Simulation summary

r2SCAN meta-GGA run on m-HfO2 (space group P21/c) with uncompensated oxygen vacancies at 1.56% of oxygen sites, coherent with the polar phase's (111) plane at 0% biaxial strain, in its own energetically preferred orientation, Hf32O63 simulation cell (remark: not checked against measurements; the monoclinic phase is strongly distorted) finished: short lattice constant of the pseudocubic cell = 5.057 Å, length of the middle pseudocubic axis = 5.174 Å, long-axis lattice parameter of the pseudocubic cell = 5.403 Å
DFT-LDA run on ZrO2 + 6.25 at.% Ga (cation basis), orthorhombic Pbca, antipolar, with 1.56% of O sites empty to balance the dopant charge, relaxed lattice parameters and positions (zero stress), one Zr30Ga2O63 SQS, no configurational averaging (remark: not checked against measurements) finished: short lattice constant of the pseudocubic cell = 4.978 Å, length of the middle pseudocubic axis = 5.030 Å, long-axis lattice parameter of the pseudocubic cell = 5.189 Å
DFT-LDA run on ZrO2 with the monoclinic P21/c structure and 12.5% cationic substitution by Ti, polar-phase (001) in-plane lattice, ε_∥ = +2%, this phase in its lowest-energy epitaxial orientation, single quasirandom Zr28Ti4O64 supercell (remark: not checked against measurements) finished: short lattice constant of the pseudocubic cell = 5.069 Å, length of the middle pseudocubic axis = 5.071 Å, long-axis lattice parameter of the pseudocubic cell = 5.289 Å
r²SCAN+rVV10 run on monoclinic La:ZrO2 (space group P21/c) with 12.5% La on the cation sublattice, 3.12% compensating vacancies on the O sublattice and sequential dopant filling of adjacent cation layers perpendicular to the polar phase's c axis, supercell of Zr28La4O62, σ_ij = 0 for all components (remark: not checked against measurements) finished: short lattice constant of the pseudocubic cell = 5.182 Å, length of the middle pseudocubic axis = 5.272 Å, long-axis lattice parameter of the pseudocubic cell = 5.344 Å
r2SCAN meta-GGA run on antipolar Pbca phase of HfO2 with 6.25% Si substitution on the cation sublattice, polar-phase (001) in-plane lattice, ε_∥ = -3%, this phase in its lowest-energy epitaxial orientation, single quasirandom Hf30Si2O64 supercell (remark: not checked against measurements) finished: short lattice constant of the pseudocubic cell = 4.847 Å, length of the middle pseudocubic axis = 5.139 Å, long-axis lattice parameter of the pseudocubic cell = 5.220 Å
r²SCAN+rVV10 run on Al-doped m-HfO2 (P21/c), 6.25 cat% Al, with 1.56% compensating O vacancies, polar-phase (001) in-plane lattice, ε_∥ = 0%, this phase in its lowest-energy epitaxial orientation, single quasirandom Hf30Al2O63 supercell (remark: not checked against measurements) finished: short lattice constant of the pseudocubic cell = 4.998 Å, length of the middle pseudocubic axis = 5.223 Å, long-axis lattice parameter of the pseudocubic cell = 5.241 Å
r2SCAN meta-GGA run on Ba-doped, O-deficient tetragonal HfO2 (P42/nmc) with Ba on 3.12% of cation sites and compensating vacancies on 1.56% of O sites, polar-phase (111) in-plane lattice, ε_∥ = -2%, this phase in its lowest-energy epitaxial orientation, single quasirandom Hf31BaO63 supercell (remark: not checked against measurements; the tetragonal cell is distorted, and is tetragonal only on average) finished: short lattice constant of the pseudocubic cell = 5.091 Å, length of the middle pseudocubic axis = 5.106 Å, long-axis lattice parameter of the pseudocubic cell = 5.145 Å
r²SCAN+rVV10 run on Y-doped m-ZrO2 (P21/c), 6.25 cat% Y, with 1.56% compensating O vacancies, polar-phase (001) in-plane lattice, ε_∥ = -3%, this phase in its lowest-energy epitaxial orientation, single quasirandom Zr30Y2O63 supercell (remark: not checked against measurements) finished: short lattice constant of the pseudocubic cell = 4.924 Å, length of the middle pseudocubic axis = 5.122 Å, long-axis lattice parameter of the pseudocubic cell = 5.478 Å
DFT (PBEsol) run on gallium and tantalum co-doped HfO2, monoclinic P21/c polymorph, 12.5% and 12.5% of cation sites respectively, relaxed lattice parameters and positions (zero stress), one Hf24Ga4Ta4O64 SQS, no configurational averaging (remark: not checked against measurements) finished: short lattice constant of the pseudocubic cell = 5.056 Å, length of the middle pseudocubic axis = 5.097 Å, long-axis lattice parameter of the pseudocubic cell = 5.274 Å
DFT-LDA run on tetragonal (P42/nmc) HfO2 with Y on 6.25% of the cation sites and compensating vacancies on 1.56% of the O sites, clamped to the polar phase's (001) plane at +1% biaxial strain, in its own lowest orientation, one quasi-random Hf30Y2O63 cell (remark: not checked against measurements; the tetragonal cell is distorted, and is tetragonal only on average) finished: short lattice constant of the pseudocubic cell = 5.042 Å, length of the middle pseudocubic axis = 5.044 Å, long-axis lattice parameter of the pseudocubic cell = 5.246 Å
DFT-LDA run on monoclinic (P21/c) ZrO2 with Al on 6.25% of the cation sites, Ga on 6.25% of the cation sites and compensating vacancies on 3.12% of the O sites, stress-free, one quasi-random Zr28Al2Ga2O62 cell (remark: not checked against measurements) finished: short lattice constant of the pseudocubic cell = 5.061 Å, length of the middle pseudocubic axis = 5.118 Å, long-axis lattice parameter of the pseudocubic cell = 5.242 Å
DFT-LDA run on monoclinic (P21/c) ZrO2 with Y on 6.25% and Gd on 6.25% of cation sites and compensating vacancies on 3.12% of O sites, relaxed lattice parameters and positions (zero stress), one Zr28Y2Gd2O62 SQS, no configurational averaging (remark: not checked against measurements) finished: short lattice constant of the pseudocubic cell = 5.135 Å, length of the middle pseudocubic axis = 5.193 Å, long-axis lattice parameter of the pseudocubic cell = 5.276 Å
r2SCAN meta-GGA run on gallium and vanadium co-doped Hf0.5Zr0.5O2, monoclinic P21/c polymorph, 9.38% and 9.38% of cation sites respectively, relaxed lattice parameters and positions (zero stress), one Hf13Zr13Ga3V3O64 SQS, no configurational averaging (remark: not checked against measurements) finished: short lattice constant of the pseudocubic cell = 5.092 Å, length of the middle pseudocubic axis = 5.097 Å, long-axis lattice parameter of the pseudocubic cell = 5.364 Å
r2SCAN meta-GGA run on Hf0.5Zr0.5O2 + 6.25 at.% La (cation basis), orthorhombic Pbca, antipolar, with 1.56% of O sites empty to balance the dopant charge, polar-phase (001) in-plane lattice, ε_∥ = +1%, this phase in its lowest-energy epitaxial orientation, single quasirandom Hf15Zr15La2O63 supercell (remark: not checked against measurements) finished: short lattice constant of the pseudocubic cell = 5.023 Å, length of the middle pseudocubic axis = 5.128 Å, long-axis lattice parameter of the pseudocubic cell = 5.351 Å
r2SCAN meta-GGA run on La-doped m-Hf0.5Zr0.5O2 (P21/c), 12.5 cat% La, with 3.12% compensating O vacancies, polar-phase (111) in-plane lattice, ε_∥ = +2%, this phase in its lowest-energy epitaxial orientation, single quasirandom Hf14Zr14La4O62 supercell (remark: not checked against measurements) finished: short lattice constant of the pseudocubic cell = 5.073 Å, length of the middle pseudocubic axis = 5.222 Å, long-axis lattice parameter of the pseudocubic cell = 5.370 Å
DFT (PBEsol) run on Mg-doped, O-deficient tetragonal HfO2 (P42/nmc) with Mg on 9.38% of cation sites and compensating vacancies on 4.69% of O sites, relaxed lattice parameters and positions (zero stress), one Hf29Mg3O61 SQS, no configurational averaging (remark: not checked against measurements; the tetragonal cell is distorted, and is tetragonal only on average; nearer to cubic than to tetragonal) finished: short lattice constant of the pseudocubic cell = 5.063 Å, length of the middle pseudocubic axis = 5.069 Å, long-axis lattice parameter of the pseudocubic cell = 5.082 Å
r2SCAN meta-GGA run on tetragonal (P42/nmc) HfO2 with Sr on 3.12% of the cation sites and compensating vacancies on 1.56% of the O sites, clamped to the polar phase's (111) plane at +3% biaxial strain, in its own lowest orientation, one quasi-random Hf31SrO63 cell (remark: not checked against measurements; the tetragonal cell is distorted, and is tetragonal only on average) finished: short lattice constant of the pseudocubic cell = 5.144 Å, length of the middle pseudocubic axis = 5.153 Å, long-axis lattice parameter of the pseudocubic cell = 5.225 Å
r²SCAN+rVV10 run on Mn-doped m-HfO2 (P21/c), 9.38 cat% Mn, with 4.69% compensating O vacancies, relaxed lattice parameters and positions (zero stress), one Hf29Mn3O61 SQS, no configurational averaging (remark: not checked against measurements) finished: short lattice constant of the pseudocubic cell = 5.117 Å, length of the middle pseudocubic axis = 5.132 Å, long-axis lattice parameter of the pseudocubic cell = 5.283 Å
r²SCAN+rVV10 run on t-phase ZrO2 (P42/nmc) with 12.5 cation % Si filled layer by layer into adjacent cation planes stacked along [100] of the polar phase, supercell of Zr28Si4O64, σ_ij = 0 for all components (remark: not checked against measurements; the tetragonal cell is distorted, and is tetragonal only on average) finished: short lattice constant of the pseudocubic cell = 5.083 Å, length of the middle pseudocubic axis = 5.095 Å, long-axis lattice parameter of the pseudocubic cell = 5.153 Å
DFT-LDA run on monoclinic (P21/c) Hf0.5Zr0.5O2 with Ce on 6.25% of the cation sites, clamped to the polar phase's (111) plane at +1% biaxial strain, in its own lowest orientation, one quasi-random Hf15Zr15Ce2O64 cell (remark: not checked against measurements) finished: short lattice constant of the pseudocubic cell = 4.916 Å, length of the middle pseudocubic axis = 5.047 Å, long-axis lattice parameter of the pseudocubic cell = 5.279 Å
DFT-LDA run on yttrium and niobium co-doped HfO2, monoclinic P21/c polymorph, 6.25% and 6.25% of cation sites respectively, polar-phase (001) in-plane lattice, ε_∥ = -2%, this phase in its lowest-energy epitaxial orientation, single quasirandom Hf28Y2Nb2O64 supercell (remark: not checked against measurements) finished: short lattice constant of the pseudocubic cell = 4.889 Å, length of the middle pseudocubic axis = 5.085 Å, long-axis lattice parameter of the pseudocubic cell = 5.301 Å
r²SCAN+rVV10 run on Si-doped tetragonal Hf0.5Zr0.5O2 (P42/nmc) with 12.5% of the cation sites substituted, relaxed lattice parameters and positions (zero stress), one Hf14Zr14Si4O64 SQS, no configurational averaging (remark: not checked against measurements; the tetragonal cell is distorted, and is tetragonal only on average) finished: short lattice constant of the pseudocubic cell = 5.003 Å, length of the middle pseudocubic axis = 5.053 Å, long-axis lattice parameter of the pseudocubic cell = 5.228 Å
DFT (PBEsol) run on monoclinic (P21/c) Hf0.5Zr0.5O2, clamped to the polar phase's (011) plane at +1% biaxial strain, in its own lowest orientation, one quasi-random Hf16Zr16O64 cell (remark: not checked against measurements) finished: short lattice constant of the pseudocubic cell = 4.989 Å, length of the middle pseudocubic axis = 5.236 Å, long-axis lattice parameter of the pseudocubic cell = 5.295 Å
r²SCAN+rVV10 run on HfO2 with the monoclinic P21/c structure and 12.5% cationic substitution by Ce, polar-phase (111) in-plane lattice, ε_∥ = 0%, this phase in its lowest-energy epitaxial orientation, single quasirandom Hf28Ce4O64 supercell (remark: not checked against measurements; the monoclinic phase is strongly distorted) finished: short lattice constant of the pseudocubic cell = 5.091 Å, length of the middle pseudocubic axis = 5.199 Å, long-axis lattice parameter of the pseudocubic cell = 5.404 Å